Q: What does PW91 give for a (001)-oriented W₄GaS₈ surface (space group F4̄3m, No. 216) (9.8 Å thick film)?
A: The work function is 4.67 eV.

Q: What does PBE+rVV10L give for a 2D sheet of 1T-Nb₂CS₂ (space group P3̄m1, No. 164) (number of layers: 2)?
A: The work function is 5.54 eV.

Task: estimate the DFT (PBEsol) result for a (112̄0)-oriented TaNbC₂ surface (space group P6̄m2, No. 187) (9.2 Å thick film).
Answer: work function 3.62 eV

Task: estimate the DFT (PBEsol) result for a (001)-oriented Ta₃Ge₅Si surface (space group C2, No. 5) (6.8 Å thick film).
Answer: work function 4.64 eV

Task: estimate the DFT (PBE) result for a thin (100)-oriented layer of IrRh₅ (≈13-Å-thick layer, film plane {111} in the underlying cubic frame, outermost Rh exchanged for Co).
Answer: work function 4.72 eV

Task: estimate the DFT (PBEsol) result for a (001)-oriented Co₃Al₄ surface (space group C2/m, No. 12) (9.0 Å thick film).
Answer: work function 4.30 eV

Q: What does DFT (r2SCAN) give for a (010)-oriented W₃MoSi₈ surface (space group Cmmm, No. 65) (11.8 Å thick film)?
A: The work function is 4.57 eV.

Task: estimate the DFT (r2SCAN) result for a thin (101̄0)-oriented layer of Pd (≈14 Å thick, Pd → Ru substitution at the outermost Pd sites) (remark: doubtful).
Answer: work function 4.72 eV